Computed values

Crystal	Space group	System	observed	Functional	Remark	Result
Sr2LaCoMnO7	I4mm	-	-	DFT (PBEsol)	-	density of states N(E) averaged over approximately EF ± 0.4 eV 0.321 states/eV per atom; spin polarization near EF -35.24 %; maximum local spin moment 2.548 μ_B
K2NiBr5 (potassium nickel bromide)	P4/mmm	sulfur-on-bromine substitution (5-fold site), on 1 of 20 sublattice sites	-	DFT (PBEsol)	doubtful	total spin moment per cell 0.653 μ_B
Ga5As4Sb(100) surface	I-4	thickness t = 18.2 Å	-	r2SCAN meta-GGA	-	electron affinity χ 3.58 eV
Pd2CuIn	I4/mmm	(100) surface, 4.1 Å film	-	r²SCAN+SOC	doubtful	vacuum work function 4.65 eV
Mg7TiH16	Fm-3m	-	-	BLYP	doubtful	spin polarization near EF 43.77 %
CoPdAs6 (cobalt palladium arsenide)	C2/m	phosphorus-on-arsenic substitution (site 3 of 4), on 1 of 24 sublattice sites	-	HSE06 hybrid DFT	-	substitution energy 0.01 eV
TiVMo2N4 (titanium vanadium molybdenum nitride)	P-6m2	carbon-on-nitrogen substitution (next to 3 Mo and 3 V), on 1 of 16 sublattice sites	-	DFT (PBEsol)	-	density of states N(E) averaged over approximately EF ± 0.4 eV 0.397 states/eV per atom
Li2BaCaP2 (lithium barium calcium phosphide)	P-3m1	(11-20)-oriented surface, thickness t = 11.0 Å	-	HSE06 hybrid DFT	-	γ_surf 0.74 J/m^2
Ir-Rh compound IrRh3	I4/mmm	(100)-oriented surface, thickness t = 3.8 Å	-	DFT (PBEsol)	-	theoretical band-gap energy 0.00 eV
In-Sn compound InSn	P-6m2	(11-20)-oriented surface, thickness t = 14.6 Å	-	DFT-LDA	doubtful: it includes the strain energy of another functional's geometry	γ_surf 0.62 J/m^2
Mg2SiO4 (dimagnesium silicate)	Fddd	-	Mg2SiO4 (forsterite, Pnma): band gap 8.7 eV (300 K, normal-incidence specular reflectance)	HISS	-	theoretical Eg^dir 7.315 eV
Co-Cu-Al compound CoCu2Al4	Cm	(010)-oriented surface, thickness t = 6.9 Å	-	HSE06 hybrid DFT	-	density of states N(E) averaged over approximately EF ± 0.2 eV 0.350 states/eV per atom
La-Ir-Ni compound La2Ir2Ni	Immm	(100)-oriented surface, thickness t = 6.4 Å	-	BLYP	-	vacuum work function 1.96 eV
AgAuS2 (silver gold sulfide)	P2_1/c	neutral gold vacancy, 32-atom supercell, referenced to the pure elements	-	HSE06 hybrid DFT	doubtful: it includes the strain energy of another functional's geometry	defect formation enthalpy ΔHf 3.02 eV
Fe-Pd-Cu compound FePd2Cu	I4/mmm	(100)-oriented surface, thickness t = 9.7 Å	-	HISS	-	theoretical band-gap energy 0.00 eV
V-W compound V2W	P6_3/mmc	-	-	OFR2	-	theoretical band-gap energy 0.00 eV